First-principles data

crystal  symmetry  theory  mixing enthalpy with respect to P-3m1 SrNa2S2 and P-3m1 SrNa2Se2 [meV atom⁻¹]
Sr2Na4SeS3  Cm, monoclinic  GGA-PBEsol  3.987